DFT results

Q: What does B3LYP-D4/C-PCM with 12 explicit outer waters give for [Mg(NH3)(H2O)5]²⁺ dissolved in water (octahedral, S = 0)?
A: The Mg–NH₃ distance (mean) is 2.181 Å, the mean Mg–O(water) bond distance is 2.113 Å, the number of H-bonds donated to outer-shell waters is 9 and the number of hydrogen bonds donated to the solute by outer-shell water molecules is 4.